r2SCAN+rVV10 run on Ba2MgZnSb4 (space group I-4m2, No. 119) finished: ΔHf = -0.84 eV atom⁻¹
r2SCAN run on GdCuAs2 (space group P4/nmm, No. 129) finished: Vzz at the Gd nucleus = 2.21 ×10²¹ V/m², electric field gradient asymmetry η at the gadolinium nucleus = 0.00, Gd NQCC (absolute value) = 67.9 MHz, position of the highest-frequency peak in the gadolinium NQR spectrum = 34.0 MHz, Vzz at the Cu nucleus = 0.86 ×10²¹ V/m², electric field gradient asymmetry η at the copper nucleus = 0.00
r2SCAN+rVV10 run on C6H16ClN (space group P31c, No. 159) finished: bulk modulus B0 = 13 GPa
r2SCAN run on LaAg2GaAl (space group P4/nmm, No. 129) finished: closest Ag–Al contact distance = 2.55 Å, closest Ag–Ga contact distance = 2.63 Å, closest La–Ag contact distance = 3.39 Å
r2SCAN run on CaPuO2I (space group P21/m) finished: electron effective mass mn* (density of states) = 7.9 mₑ, 300 K effective density of conduction-band states NC = 5.6e+20 cm⁻³, separation between the lowest conduction band and the next one of the same spin = 0.28 eV, density of states effective mass of holes = 29 mₑ, effective density of states in the valence band at room temperature = 4e+21 cm⁻³, spacing between the uppermost valence band and the next one of like spin = 0.00 eV
r2SCAN+rVV10 run on Tl3SeF (space group P21/m) finished: energy above the convex hull = 52 meV atom⁻¹, atomization energy per atom = 3.09 eV atom⁻¹, D_calc = 8.63 g/cm³, ΔHf (incl. SOC) = -0.884 eV atom⁻¹
r2SCAN + SOC run on Li2CaCeS4 (space group P2/m, No. 10) finished: spin splitting of the valence band = 0.00 meV, valence-band linear Rashba/Dresselhaus spin-splitting coefficient = 0.00 eV Å, SOC-induced conduction-band spin splitting = 0.00 meV, conduction band spin splitting parameter αc = 0.00 eV Å
r2SCAN run on Sc2Au3Al5 (space group Cmc21, No. 36) finished: Sc 3d electron count per atom (filled states) = 1.9, mean energy of the filled scandium 3d states measured from the Fermi level = -1.97 eV, Au 5d electron count per atom (filled states) = 9.5, mean energy of the filled gold 5d states measured from the Fermi level = -6.06 eV, Al 3p electron count per atom (filled states) = 2.4, mean energy of the filled aluminum 3p states measured from the Fermi level = -3.59 eV
r2SCAN run on CsEr2Cu3S5 (space group Cmcm, No. 63) finished: Cs 5p electron count per atom (filled states) = 6.0, Cs 5p-band center vs. VBM (occupied states) = -8.49 eV, Er 5d electron count per atom (filled states) = 2.0, Cu 3d electron count per atom (filled states) = 9.7, Cu 3d-band center vs. VBM (occupied states) = -1.92 eV, S 3p electron count per atom (filled states) = 4.9
r2SCAN run on MnGa2Se3S (space group P1, No. 1) finished: Se 4p-band center vs. VBM (occupied states) = -2.33 eV, S 3p electron count per atom (filled states) = 4.7, S 3p-band center vs. VBM (occupied states) = -2.78 eV
r2SCAN run on NaP7 (space group I41/acd) finished: energy separation between the two highest valence bands = 0.00 eV
r2SCAN+rVV10 run on C12H14N2O7S (space group P-1) finished: mean Bader effective charge QB of C = 0.30 e, mean Bader effective charge QB of H = 0.35 e, mean Bader effective charge QB of O = -1.31 e, mean Bader effective charge QB of N = -1.33 e, mean Bader effective charge QB of S = 3.37 e
r2SCAN run on ErAgGe (space group P-62m) finished: bulk modulus B0 = 96 GPa
r2SCAN run on RbAg2AsO4 (space group I-42m, No. 121) finished: closest As–O contact distance = 1.70 Å, closest Ag–O contact distance = 2.36 Å, closest Rb–O contact distance = 2.94 Å
r2SCAN+rVV10 run on Mg2CdBr6·12H2O (space group R-3, No. 148) finished: electron band mass = 0.54 mₑ
HSE06 run on BaSb (space group P-6m2, No. 187) finished: calculated direct band gap = 1.45 eV, calculated E_gap with SO coupling = 0.45 eV, calculated SOC-corrected minimum direct gap = 1.27 eV
r2SCAN+rVV10 run on Na2PuSbTe4 (space group P2/m, No. 10) finished: Pu-projected spin moment magnitude from a calculation with spin-orbit coupling = 4.77 μ_B
r2SCAN run on Sc2PtZn16 (space group R3m, No. 160) finished: density of states at the Fermi energy including spin-orbit interaction = 0.33 per eV per atom, E_coh (SOC) = 2.21 eV atom⁻¹
r2SCAN run on TiTa2C2 (space group C2/c, No. 15) (remark: metallic, and in good metals electrons carry most of the heat) finished: ratio of bulk modulus to shear modulus = 2.21, longitudinal speed of sound = 5.73 km s⁻¹, S-wave velocity VS = 3.05 km s⁻¹, average elastic wave velocity vm = 3.40 km s⁻¹, Debye temperature TD = 435 K, minimum lattice thermal conductivity κ_min = 1.2 W m-1 K-1
r2SCAN run on Y2GeRuO8 (space group C2, No. 5) finished: average volume per atom = 11.8 Å^3/atom
r2SCAN+rVV10 run on Ag3ReI2Br6 (space group C2/m, No. 12) finished: Re-projected spin moment magnitude from a calculation with spin-orbit coupling = 1.60 μ_B, net spin moment with SOC = 1.98 μB per formula unit
r2SCAN run on Ti2NbTe (space group P4/mmm, No. 123) (remark: metallic, and in good metals electrons carry most of the heat) finished: ratio of bulk modulus to shear modulus = 1.95, longitudinal speed of sound = 5.59 km s⁻¹, S-wave velocity VS = 3.09 km s⁻¹, average elastic wave velocity vm = 3.44 km s⁻¹, Debye temperature TD = 389 K, minimum lattice thermal conductivity κ_min = 0.94 W m-1 K-1
r2SCAN+rVV10 run on BiP (space group C2/m) finished: real part ε1 of the complex permittivity for 633 nm light = -3.0, imaginary part of the dielectric function at 633 nm = 14
r2SCAN run on BaMg2Tl2 (space group I4/mmm, No. 139) finished: Mg NQCC (absolute value) = 0.828 MHz, position of the highest-frequency peak in the magnesium NQR spectrum = 0.248 MHz, Vzz at the Tl nucleus = 14.5 ×10²¹ V/m², electric field gradient asymmetry η at the thallium nucleus = 0.00